When Cu3Be8Zn(11-26) [R3m, No. 160] is calculated with DFT (r2SCAN), the surface formation energy is 2.2 J/m².

When Ta3Be2Si(0 1 0) [Pnma, No. 62] is calculated with DFT (r2SCAN), the surface formation energy is 3.0 J/m².

We ran r2SCAN+rVV10 on LaCdAsSe(11-20) [P3m1, No. 156] and found that its surface formation energy is 0.8 J/m².

We ran r2SCAN+rVV10 on Sr3LaO4(0 0 1) [P4/mmm, No. 123] and found that its surface formation energy is 0.7 J/m².

When GaSeBr(0001) [P3m1, No. 156] is calculated with r2SCAN+D4, the surface formation energy is 0.1 J/m².

When WAlB MAB phase(1 1 1) is calculated with DFT (r2SCAN), the surface formation energy is 2.2 J/m².

When KIr2Ge2(0 0 1) [I4/mmm, No. 139] is calculated with DFT (r2SCAN), the surface formation energy is 0.4 J/m².

When Al3AsS3(1 3 0) [Cmc2_1, No. 36] is calculated with r2SCAN+rVV10, the surface formation energy is 0.7 J/m².

We ran DFT (r2SCAN) on the (11-1) surface of Na14Cd3Sb4O20 [P-1] (another cut) (remark: may be polar) and found that its surface formation energy is 0.7 J/m².

We ran r2SCAN+rVV10 on Si5C5H2(0001) [P3m1, No. 156] and found that its surface formation energy is 0.2 J/m².

When Th2TiN3(0 0 1) [Immm, No. 71] is calculated with DFT (r2SCAN), the surface formation energy is 1.5 J/m².

When the (001) surface of monoclinic BaCO3 [P21/m] is calculated with r2SCAN+rVV10, the surface formation energy is 0.4 J/m².

When NiTe3(0 0 1) [C2/m, No. 12] (spin-restricted) is calculated with r2SCAN+rVV10, the surface formation energy is 0.3 J/m².

We ran DFT (r2SCAN) on SrHfPd2(0 0 1) [P4/mmm, No. 123] and found that its surface formation energy is 0.7 J/m².

When Rb16K15InO8Cl16(0 1 0) [Cm, No. 8] is calculated with r2SCAN+rVV10, the surface formation energy is 0.1 J/m².

When the (110) surface of AgZn7Ta16O48 [C2/m] is calculated with DFT (r2SCAN), the surface formation energy is 1.1 J/m².

When CdP2O6N2H6(01-11) [P-3, No. 147] is calculated with r2SCAN+D4, the surface formation energy is 0.4 J/m².

When AlSI(1 2 0) [Pca2_1, No. 29] is calculated with r2SCAN+rVV10, the surface formation energy is 0.2 J/m².

When the (100) surface of Sr(NO3)2 [Pa-3] is calculated with DFT (PBEsol), the surface formation energy is 0.2 J/m².

When Tl11CuPa4F32(1 1 2) [Cm, No. 8] is calculated with DFT (r2SCAN) (remark: may be polar), the surface formation energy is 0.2 J/m².

We ran DFT (r2SCAN) on the (10-10) surface of Hf7SnO [P3m1] and found that its surface formation energy is 1.8 J/m².

We ran DFT (r2SCAN) on Mo3GaSi5(0 0 1) [C2, No. 5] and found that its surface formation energy is 2.1 J/m².

When the (010) surface of GaAl2N3 [Cmc21] is calculated with DFT (r2SCAN), the surface formation energy is 2.2 J/m².

When Nd2WO6(1 1 2) [I4_1/acd, No. 142] is calculated with DFT (r2SCAN), the surface formation energy is 0.8 J/m².